Calculated properties

Cu8Sr16O23(1 -1 0) surface (space group P-1), Sr8O8-terminated, with Cu8O7 beneath / r2SCAN meta-GGA / theoretical surface electronic gap: 0.96 eV
Rb2GeS3(0 0 1) surface (space group C2/m), S-terminated, with Rb beneath, from the bulk band edges / r2SCAN+rVV10 / electron affinity: 2.55 eV
SrSi7P10 (space group P1), Sr vacancy / r2SCAN with HSE06 band edges (remark: further charges may be stable) / no. of unpaired e⁻ (charge +2): 0.00 / no. of unpaired e⁻ (charge -1): 1 / no. of unpaired e⁻ (charge -2): 0.00
GaCr(BO3)2 (space group R-3), (10-14) surface, ending in 2 O over GaCrB2O2 / r2SCAN+U / γ_surf: 1.05 J m⁻²